According to optB88-vdW//rev-vdW-DF2, the reaction RuHF₄* + H* → RuF₄* + H₂* on the Ru(0001) surface (remark: the same calculation in rev-vdW-DF2 missed its lab check; a much lower path may exist; DFT didn't follow the whole path) has an activation barrier from reactants adsorbed at infinite separation of 1.23 eV.
According to RPBE//rev-vdW-DF2, the reaction MoO₂(CH₃)Cl* + H* → MoO₂Cl* + CH₄* on the Mo(321) surface (remark: the saddle is only one stage's, and another may be higher; DFT didn't follow the whole path) has an activation barrier from reactants adsorbed at infinite separation of 1.22 eV.
At the rev-vdW-DF2 level, the reaction CH₃CHC(O)CHCHCHC* + O* → CH₂CHC(O)CHCHCHC* + OH* on the Rh(111) surface (remark: this method missed its lab check; the barrier may be too low, as DFT didn't follow the whole path) shows an activation barrier from reactants adsorbed at infinite separation of 1.21 eV.
At the optB88-vdW//rev-vdW-DF2 level, the reaction of adsorbed Al(N(CH₃)₂) with adsorbed H to form adsorbed Al and adsorbed HN(CH₃)₂ on the Al/Sc-terminated Al₃Sc(111) surface (remark: the same calculation in rev-vdW-DF2 missed its lab check; the saddle is only one stage's, and another may be higher; a lower path, on which other bonds change too, may exist; DFT didn't follow the whole path) shows an activation barrier from reactants adsorbed at infinite separation of 1.48 eV.
At the r2SCAN+rVV10//rev-vdW-DF2 level, the reaction Me-amd* + HI* → HMe-amd* + I* on Ir(111) (HMe-amd: N,N'-dimethylacetamidine, Me-amd: N,N'-dimethylacetamidinate) (remark: the same calculation in rev-vdW-DF2 missed its lab check) shows an activation barrier from reactants adsorbed at infinite separation of 0.23 eV.
According to r2SCAN+rVV10//rev-vdW-DF2, the reaction Ti(CH3CH(CH3)O)* + H* → Ti* + CH3CH(CH3)OH* on Al-terminated γ-TiAl(110) (remark: the same calculation in rev-vdW-DF2 missed its lab check; the energy of spin polarization is rev-vdW-DF2's; the saddle is only one stage's, and another may be higher; DFT didn't follow the whole path; the slab's lower magnetic state isn't used) has an activation barrier from reactants adsorbed at infinite separation of 2.44 eV.
According to rev-vdW-DF2, the reaction N(CH3)2* + N2H4* → HN(CH3)2* + NH2NH* on Mo/N-terminated β-Mo2N(001) (remark: this method missed its lab check; a lower minimum lies just before the saddle; the top lies below the separated reactants or products) has an activation barrier from reactants adsorbed at infinite separation of -0.19 eV.